Computed values

Task: estimate the DFT-r2SCAN result for Cs3RbTe2 (space group P-4m2).
Answer: hole effective mass m_h* harmonically averaged over directions 2.072 m0